2D NbOI<sub>2</sub> (monolayer, NbOI<sub>2</sub> prototype), +4% equibiaxial strain, uniform 180° polarization switching, no cell relaxation by HSE06 on r²SCAN+rVV10 geometries (remark: not checked against measurements; not at this method's own saddle) -> polarization reversal barrier 240.47 meV per 8-atom cell